Simulation summary

crystal, space group, method, result
Au₅Y, No. 216, HSE06 hybrid DFT, density of states within about 0.2 eV of the Fermi level 0.515 states/eV per atom; shear modulus (Hill average) 16.87 GPa; Young's modulus (Hill average) 48.44 GPa; elastic constant C11 147.1 GPa; elastic constant C12 115.4 GPa; elastic constant C44 17.57 GPa
Al₄CuTi, No. 156, GGA-PBEsol, density of states within about 0.2 eV of the Fermi level 0.658 states/eV per atom; shear modulus (Hill average) 34.16 GPa; Young's modulus (Hill average) 91.70 GPa; elastic constant C11 140.1 GPa; elastic constant C12 70.15 GPa; elastic constant C13 76.05 GPa